Calculated properties

formula, system, functional, remark, binding energy (positive if bound) relative to interstitial F 4.7 Å into the amorphous Si4O5N2 (Fermi level at the VBM of Si) [eV], binding energy (positive if bound) relative to interstitial F 4.7 Å into the amorphous Si4O5N2 (Fermi level at mid-gap of Si) [eV], binding energy (positive if bound) relative to interstitial F 4.7 Å into the amorphous Si4O5N2 (Fermi level at the CBM of Si) [eV]
an O vacancy with added F near the interface of Si4O5N2 on Si(001), 0.6 Å into the amorphous Si4O5N2 from interface 1, r2SCAN meta-GGA, one site in one model; not checked against measurements, 2.55, 2.05, 2.05